Simulation summary

Calculations on oxygen adatom on oxygen-precovered rhodium (111) (11.9 × 10¹⁴ preadsorbed atoms/cm²) (1.01 nm² cell) with rev-vdW-DF2 yield a minimum adsorbate–surface O–Rh distance of 1.99 angstrom.